Calculations on epsilon-ferric oxyhydroxide (share: 12) with HSE06 with 12% exact exchange yield a HSE06 bandgap (12% HF exchange) of 1.73 eV.